{"compound": "Y2GaSn intermetallic", "space_group": "P2_1/m, no. 11", "system": "face: (1 0 -1), rich: Sn", "method": "r²SCAN+rVV10", "surface formation energy of the most stable termination of the (10−1) facet at the upper limit of the tin chemical potential [J m⁻²]": 1.02, "(10−1) work function (most stable termination, Sn-rich limit) [eV]": 2.84}